crystal & symmetry & case & functional & remark & result \\
\hline
hexagonal HfRh$_{3}$Ge$_{2}$ & P6$_{3}$/mmc & (10$\bar{1}$0)-oriented surface, d$_{slab}$ = 11.0 Å & GGA-PBEsol & - & surface energy 2.05 J/m^2 \\
monoclinic WIrRh & P2$_{1}$/m & (010)-oriented surface, d$_{slab}$ = 6.5 Å & HISS & doubtful: it includes the strain energy of another functional's geometry & surface energy 3.06 J/m^2 \\
monoclinic Zn$_{6}$S$_{4}$SeTe & Cm & neutral sulfur vacancy (site 2 of 4), pure-element reservoirs, 36-atom supercell & r2SCAN+SOC & doubtful: it includes the strain energy of another functional's geometry & formation enthalpy 4.24 eV \\
tetragonal FeNi$_{7}$ & I4/mmm & neutral nickel vacancy (next to 12 Ni), simulation box of 32 atoms & GGA-PBEsol & - & mean radial displacement of the defect's first coordination shell (positive outward) -0.021 angstrom; maximum change in position of a host atom 0.028 angstrom \\